Calculated properties

Formula  Space group  System  Method  Result  measured
PbSn2Si5  Cmm2  -  DFT (PBE)  formation energy 0.24 eV per atom  -
ordered Sn0.5Ge0.5Se2  P-3m1  -1.2% uniaxial deformation along [0001]  r2SCAN+rVV10  calculated smallest direct gap 0.685 eV  -
Fe2RuBiO6  R3  -  CHGNet 0.3.0 (machine-learned potential)  lowest optical phonon at the zone centre (negative if imaginary) 69.87 cm⁻¹  -
PdPtNa4F12  R-3m  -  DFT (PBE)  volume 14.3 Å³ per atom  -
NiPd3Sb12  R-3  -  DFT (PBE)  volume 26.6 Å³ per atom  -
Sr2CsAsCl2  P-6m2  -  DFT (PBEsol)  lowest optical phonon at the zone centre (negative if imaginary) 33.96 cm⁻¹  -
TiP  Fm-3m  -  MACE-MPA-0 (machine-learned potential)  formation energy -1.14 eV per atom  TiP (hexagonal, P63/mmc): formation enthalpy = -283 kJ/mol, or -1.47 eV/atom (298 K)
HgZnSe2  P3m1  +0.8% biaxial strain in the (10-10) plane  MACE-MPA-0 (machine-learned potential)  volume 27.4 Å³ per atom  -
ordered Cd0.5Hg0.5Se  P3m1  (0001) plane strained biaxially by +0.5%  DFT (r2SCAN)  volume 29.5 Å³ per atom  -
TiN  -  at the lattice parameters of HfN  PET-OMAD-S (machine-learned potential)  bulk modulus 120 GPa  unstrained TiN (rock-salt, Fm-3m): bulk modulus = 318 GPa
Ni2PdFe3  C2/m  (001) plane strained biaxially by -2%  PET-OMat-S (machine-learned potential)  energy relative to the unstrained cell 8.634 meV/atom; mean in-plane stress, positive in tension -5.740 GPa  -
RuBr3  P6_3/mcm  (0001) plane strained biaxially by +1.2%  r2SCAN+D3(BJ)  density of states within about 0.2 eV of the Fermi level 0.705 states/eV per atom; energy relative to the unstrained cell 0.480 meV/atom; mean in-plane stress, positive in tension 0.355 GPa  -